formula  case  theory  remark  result
the aqueous equilibrium [Ru(H2O)6]²⁺ + I⁻ ⇌ [RuI(H2O)5]⁺ + H2O  -  ωB97M-V/SMD//B3LYP-D4 with 12 explicit outer waters  this method missed its lab check; the method's mean absolute error on like measurements is 2.5 log units; a structure keeps a stray imaginary mode  log10 of the stability constant at 25 °C 0.9; standard reaction free energy ΔG° at 25 °C -5.3 kJ/mol
binding of C6H4O2²⁻ to [Bi(C6H4O2)(H2O)3]⁺ in water to give [Bi(C6H4O2)2(H2O)]⁻ and 2 H2O  ligand, in any protonation state: catecholate  PBE0-D3(BJ)/SMD//B3LYP-D4 with 12 explicit outer waters  the same calculation in ωB97M-V/SMD missed its lab check; the method's mean absolute error on like measurements is 3.3 log units  log10 of the stability constant at 25 °C 14.6